DFT results

HSE06 gives CaNbOsGa in F-43m a calculated smallest direct gap of 1.447 eV.
TPSS gives hexagonal diamond Si in P6_3/mmc a calculated smallest direct gap of 1.234 eV. When Si (Fd-3m) is measured, the smallest direct gap is 3.4 eV (300 K).
HSE06 predicts that MgZrIrAl in F-43m has a calculated smallest direct gap of 2.030 eV.
HSE06 predicts that Mg2CdO3 in Cmcm (on the lattice of Mg2ZnO3) has a calculated smallest direct gap of 5.222 eV.
PBEsol gives Mg6SSe2Te3 in Pm a calculated smallest direct gap of 1.906 eV.
LDA predicts that Al4NP2As in Pmm2 (-0.5% uniaxial strain along [001]) has a calculated smallest direct gap of 0.819 eV.
HSE06 gives Cs2Ac2SeS3 in Pm (-0.8% uniaxial strain along [100]) a calculated smallest direct gap of 3.428 eV.
PBEsol+SOC predicts that NbFeSb in F-43m has a calculated smallest direct gap of 1.177 eV.